Simulation summary

Compound	Symmetry	Theory	Spectral width of the hyperbolic regime [eV]	Mean interband ε″ (800–2500 nm)
Al₇Pt₄Ca₃	C2/m	r²SCAN	0.00	47
Sc6Ag5Au	Cmmm	r²SCAN	0.00	16
Nb4Au	Fmmm	r²SCAN	0.00	57
Al₂PtRhLa	P4/nmm	r²SCAN	0.00	41
Sc₂BiO₂	I4/mmm	r²SCAN	1.45	2.3
Ga₂Ru₃La	P6/mmm	r²SCAN	0.00	48
NiZr₅	Cm	r²SCAN	0.00	55
HgRhPu	Cmcm	r²SCAN	0.00	51
DyCd2	P6/mmm	r²SCAN	0.00	19
La₆P₂Te₃S	C2/m	r2SCAN+rVV10	0.25	13
In₅AgCa₆	P2/m	r²SCAN	0.00	18
Ga₃In₂	Fdd2	r²SCAN	0.00	109
CaMg5	Cmmm	r²SCAN	0.00	42
BiSn₃Au₄	Cmmm	r²SCAN	0.00	37
PtIr₂Rh₉	P4/mmm	r²SCAN	0.00	69
Sc3RhAu2	P4/mmm	r²SCAN	0.00	23